Calculated properties

PBEsol gives orthorhombic HfW₂B₄ (hafnium tungsten boride) (Immm) (wavelength: 450, thickness: 10) a reflectance at 450 nm of 52 %, a plasmonic quality −ε1/ε2 at 450 nm of 0.14, a lightness L* of 80, a redness a* of -3, a yellowness b* of 4 and a chroma C* of 5.